First-principles data

compound; space group; functional; largest atomic moment [μB]; magnetisation [T]; lead of parallel spins over the best other order [meV per magnetic atom]
tetragonal CrRbF4; P4/mmm; r2SCAN+U; 2.37; 0.00; -34